First-principles data

With r²SCAN+rVV10 on r²SCAN geometries, we obtain for the recoil ejection of SiH2 from the surface of HCl-modified H:Si(100)-(2×1) (1.7 added HCl/nm², originally one H per dimer atom) (COM kick to SiH2 along the outward normal, 2 Si-Si bonds to slab, group's Si at depth 1.82 Å from topmost atom, A_cell = 1.18 nm², T = 0 K) (remark: the same calculation in r2SCAN missed its lab check on differences between elements' cohesive energies) an unrelaxed removal energy of neutral SiH2 (all atoms fixed) of 5.32 eV.